Computed values

F/α-cristobalite SiO<sub>2</sub>(101) at a coverage of 4.9 nm⁻², etch step (*O)3SiF + CF2(g) → (*O)2SiF-CF2-*O (CF2 inserting into the Si-O back bond), 1.63 nm² supercell
functional: r2SCAN+rVV10
remark: not checked against measurements
adsorption energy of the pre-reaction complex (negative if exothermic): -0.25 eV
energy change on forming the product from the separated reactants: -0.74 eV